Calculations on the hexagonal Mg2RuIn(0001) surface [P6_3/mmc] (16.7 Å thick film) with PBEsol yield a near-Fermi-level density of states (DOS, window half-width ≈ 0.2 eV) of 0.587 states/eV per atom.